At the LAK on r²SCAN geometries level, a Ga atom (bonded to 4 O; 3.23 Å from the defect) at interstitial H (charge +1; as a hydroxyl; nearest metals Zn at 2.5 Å, Ga at 2.5 Å, Ga at 2.6 Å, Zn at 2.6 Å and Ga at 2.7 Å) in non-crystalline In–Ga–Zn oxide with [In]:[Ga]:[Zn] = 1:4:1 (remark: such values missed their lab check; a learned potential made the glass; the sign means little, as η is near 1) shows a nuclear quadrupole coupling constant C_Q of ⁷¹Ga of 8.4 MHz. According to HSE06 on r²SCAN geometries, a Ga atom (neighbours O at 1.86, 1.87, 1.90, 1.91 and 2.22 Å; nearest metal Ga at 2.86 Å; 3.27 Å from the defect) at an O vacancy (charge +2; the missing O was bonded to 3 Ga; nearest metals Ga at 1.8 Å, Ga at 2.1 Å, Ga at 2.4 Å, Ga at 2.8 Å and Ga at 3.3 Å) in Ga2O3 (amorphous) (remark: such values missed their lab check; a learned potential made the glass; the structure isn't a minimum in HSE06; includes a lasting rearrangement of the glass) has a nuclear quadrupole coupling constant C_Q of ⁷¹Ga of 15.7 MHz and an EFG asymmetry parameter η of 0.21. At the r2SCAN meta-GGA level, a Ga atom (bonded to 5 O; 3.78 Å from the defect) at interstitial H (charge -1; as a hydroxyl; nearest metals Zn at 2.3 Å, Ga at 2.5 Å, Ga at 3.1 Å, Zn at 3.4 Å and Ga at 3.4 Å) in gallium zinc oxide (amorphous, 2 Ga per 1 Zn) (remark: such values missed their lab check; a learned potential made the glass; metals trap two of the electrons) shows a nuclear quadrupole coupling constant C_Q of ⁷¹Ga of -10.7 MHz and an EFG asymmetry parameter η of 0.28. At the HSE06 on r²SCAN geometries level, a Ga atom (bonded to 5 O; 3.55 Å from the defect) at interstitial H (charge -1; as H on metal; nearest metals Ga at 1.7 Å, In at 1.9 Å, Ga at 3.1 Å, Ga at 3.2 Å and In at 3.2 Å) in amorphous In-Ga oxide (In:Ga = 1:2) (remark: such values missed their lab check; a learned potential made the glass; usually not the lowest form at this charge; includes a lasting rearrangement of the glass) shows a nuclear quadrupole coupling constant C_Q of ⁷¹Ga of -8.6 MHz. At the LAK on r²SCAN geometries level, a Ga atom (bonded to 5 O; 3.47 Å from the defect) at an O vacancy holding one H (charge -1; as H on metal; the missing O was bonded to 1 In and 2 Ga; nearest metals Ga at 1.3 Å, Ga at 2.0 Å, In at 2.2 Å, Ga at 3.5 Å and Ga at 3.6 Å) in indium gallium oxide (amorphous, 1 In per 5 Ga) (remark: such values missed their lab check; a learned potential made the glass; metals trap two of the electrons, and in HSE06 such forms are almost never as stable as charge +1) shows a nuclear quadrupole coupling constant C_Q of ⁷¹Ga of 11.0 MHz. According to r²SCAN with semicore states, a Ga atom (bonded to 5 O at 1.83 to 2.14 Å) in gallium zinc oxide (amorphous, 5 Ga per 1 Zn) (pristine, quenched model 7) (remark: such values missed their lab check; a learned potential made the glass) has a nuclear quadrupole coupling constant C_Q of ⁷¹Ga of -18.8 MHz. At the r2SCAN meta-GGA level, a Ga atom (bonded to 4 O; 3.75 Å from the defect) at interstitial H (charge -1; as H on metal; nearest metals In at 1.9 Å, In at 1.9 Å, In at 2.8 Å, Ga at 3.0 Å and Ga at 3.1 Å) in non-crystalline In–Ga–Zn oxide with [In]:[Ga]:[Zn] = 2:3:1 (remark: such values missed their lab check; a learned potential made the glass; usually not the lowest form at this charge; includes a lasting rearrangement of the glass) shows a nuclear quadrupole coupling constant C_Q of ⁷¹Ga of 11.2 MHz and an EFG asymmetry parameter η of 0.35.